Calculated properties

DFT-PBE gives La2PtAlSn2 (Imm2) an energy of formation of -0.79 eV per atom.